Computed values

Compound & Symmetry & System & Theory & Calculated band gap [eV] & experiment \\
\hline
Hf2Zr & P-3m1 & at 1 GPa & SCAN & 0.00 & - \\
SiSe2 & Pa-3 & - & LDA & 0.00 & SiSe2 (phase not stated): band gap = 2.4 eV \\